crystal & symmetry & system & theory & remark & result \\
\hline
orthorhombic MoNi$_2$Si$_3$ & Pmc2$_1$ & - & DFT-HSE06 & - & density of states within about 0.4 eV of the Fermi level 0.163 states/eV per atom \\
tetragonal Ca$_3$Mg$_2$Ag & P4/mmm & Mn$_{Mg}$, on 1 of 8 sublattice sites & DFT-HSE06 & - & density of states within about 0.4 eV of the Fermi level 0.634 states/eV per atom; spin polarisation near the Fermi level -1.45 %; net spin moment of the cell 4.767 μB; largest spin moment on one atom 4.948 μB \\
cubic Sc$_4$Ge$_3$ & I$\bar{4}$3d & Sn$_{Ge}$, with 16.7% tin & HISS & - & density of states within about 0.4 eV of the Fermi level 0.356 states/eV per atom \\
tetragonal MgLa$_{14}$Bi & P4/mmm & neutral Bi$_{La}$ (site 4 of 5), supercell of 32 atoms & DFT-r2SCAN & - & density of states within about 0.4 eV of the Fermi level 1.327 states/eV per atom \\
tetragonal Ta$_3$W$_4$Mo & P4/mmm & Bi$_{Ta}$ (site 2 of 2), on 1 of 12 sublattice sites & DFT-PBEsol & - & density of states within about 0.4 eV of the Fermi level 0.575 states/eV per atom \\
orthorhombic Ti$_5$Ge$_2$Bi & Fmmm & - & DFT-HSE06 & - & density of states within about 0.4 eV of the Fermi level 0.698 states/eV per atom \\
orthorhombic RuCo$_2$NiRh$_2$Al$_6$ & Pmm2 & - & TM & - & density of states within about 0.4 eV of the Fermi level 0.343 states/eV per atom \\
Zr2VFe3 & R-3m & Sc substituting for Zr, 1 in 8 & MS-B86bl & doubtful & density of states within about 0.4 eV of the Fermi level 0.881 states/eV per atom; spin polarisation near the Fermi level 0.73 %; net spin moment of the cell 12.29 μB; largest spin moment on one atom 1.962 μB \\
tetragonal W$_8$Cr & I4/mmm & neutral V$_{W}$ (14-fold site), supercell of 27 atoms & r²SCAN+rVV10 & - & density of states within about 0.4 eV of the Fermi level 0.536 states/eV per atom \\
trigonal Co$_2$PtCu$_4$Al$_3$ & P3m1 & - & r²SCAN+rVV10 & - & density of states within about 0.4 eV of the Fermi level 0.474 states/eV per atom; spin polarisation near the Fermi level -24.92 %; largest spin moment on one atom 1.817 μB \\
beta1-Cu$_3$Al & - & Co$_{Al}$, on 1 of 8 sublattice sites & DFT-PBEsol & - & density of states within about 0.4 eV of the Fermi level 0.356 states/eV per atom; spin polarisation near the Fermi level -19.89 %; net spin moment of the cell 0.872 μB; largest spin moment on one atom 1.134 μB \\
α-TiAu & - & - & MN12-L & - & density of states within about 0.4 eV of the Fermi level 0.520 states/eV per atom \\